Task: estimate the r2SCAN result for InNaK₂I₄ (space group P2/m) (under uniaxial strain of +1.5% in the [010] direction).
Answer: longest Na bond length in the first coordination shell 3.373 Å and average strain perpendicular to the loading direction -0.514 %

Q: What does r2SCAN give for In₂NaI₃ (space group Immm) ((010) plane strained biaxially by -1.5%)?
A: The longest Na bond length in the first coordination shell is 3.441 Å and the strain along the (010) plane normal is 0.429 %.

Task: estimate the r2SCAN result for Tl₂NaKI₄ (space group P2/m) (under uniaxial strain of +1.5% in the [100] direction).
Answer: longest Na bond length in the first coordination shell 3.357 Å and average strain perpendicular to the loading direction -0.522 %

Q: What does HSE06 give for CoAuNa₂O₄ (space group Cm) ((100) plane strained biaxially by +0.75%)?
A: The longest Na bond length in the first coordination shell is 2.637 Å and the strain along the (100) plane normal is -0.097 %.

Q: What does r2SCAN give for In₃Cd₂NaBa₆ (space group Immm)?
A: The longest Na bond length in the first coordination shell is 4.304 Å.

Task: estimate the HSE06 result for CsNa2Bi (space group Pmmn).
Answer: longest Na bond length in the first coordination shell 3.285 Å

Q: What does HSE06 give for SrLiNaBr₄ (space group Cm) (1 GPa)?
A: The longest Na bond length in the first coordination shell is 2.913 Å and the change in cell volume is -7.032 %.